DFT results

According to r2SCAN molecular dynamics, the recoil ejection of TiCl from the surface of TiN (100) (bare starting surface, added chlorine coverage 2.8 nm⁻²) (kick along the outward normal to the group TiCl as a whole, which has 5 Ti-N bonds to the surface and whose Ti lies 2.31 Å below the highest atom, 0.71 nm² cell at 0 K, one trajectory after a recoil of 8.573 eV) has a ΔPE at 13.32 fs of 0.90 eV, a ΔPE at 24.46 fs of 2.30 eV, a ΔPE at 39.51 fs of 4.31 eV, a ΔPE at 59.11 fs of 5.60 eV, a ΔPE at 84.37 fs of 6.69 eV and a ΔPE at 118.05 fs of 7.31 eV.
According to r2SCAN molecular dynamics, the recoil ejection of Mo from the surface of single-layer MoS$_{2}$ in which S has been replaced by F at a density of 1.4 per square nanometre (kick along the outward normal to the Mo atom, which has 5 Mo-S and 1 Mo-F bonds to the surface and lies 1.58 Å below the highest atom, 1.40 nm² cell at 0 K, one trajectory after a recoil of 17.59 eV) has a ΔPE at 95.71 fs of 10.49 eV, a ΔPE at 115.32 fs of 12.62 eV, a ΔPE at 144.74 fs of 13.42 eV, a ΔPE at 180.7 fs of 14.09 eV and a ΔPE at 226.47 fs of 12.19 eV.
At the r2SCAN molecular dynamics level, the recoil ejection of OH from the surface of α-cristobalite SiO2(101) with 2.4 OSiMe3 and 2.4 OH per nm² (kick along the outward normal to the group OH as a whole, which has 1 O-Si bond to the surface and whose O lies 4.38 Å below the highest atom, 1.63 nm² cell at 0 K, one trajectory after a recoil of 7.402 eV) shows a ΔPE at 87.02 fs of 6.60 eV, a ΔPE at 109.52 fs of 6.61 eV, a ΔPE at 130.52 fs of 6.46 eV, a ΔPE at 153.02 fs of 6.32 eV, a ΔPE at 175.52 fs of 6.26 eV and a ΔPE at 198.02 fs of 6.38 eV.
According to r2SCAN molecular dynamics, the recoil ejection of F from the surface of rearranged form of fluorinated wurtzite ZnO(10-10), with F (kick along the outward normal to the F atom, which has 2 F-Zn bonds to the surface and is outermost, 1.34 nm² cell at 0 K, one trajectory after a recoil of 6.042 eV) has a ΔPE at 7.07 fs of 1.02 eV, a ΔPE at 15.2 fs of 2.54 eV, a ΔPE at 23.36 fs of 3.53 eV, a ΔPE at 35.31 fs of 4.27 eV and a ΔPE at 49.54 fs of 4.66 eV.
According to r2SCAN molecular dynamics, one impact of a neutral 25 eV Ne atom on rearranged amorphous Si$_{3}$N$_{4}$ with NH$_{2}$ and NH groups (incident along the normal, aimed at a point 0.1 Å from the highest Si atom, on a line that passes 0.60 Å from H 0.7 Å above the top and 0.66 Å from N at the top, slab at 0 K, depths below the host's highest atom, negative above it) (remark: one trajectory, not a mean; a learned potential made the glass) has a ΔPE at 0.8 fs of 0.01 eV, a ΔPE at 5 fs of 0.04 eV, a ΔPE at 9.3 fs of 0.66 eV, a ΔPE at 13.6 fs of 4.56 eV, a ΔPE at 17.8 fs of 8.71 eV and a ΔPE at 19.7 fs of 8.73 eV.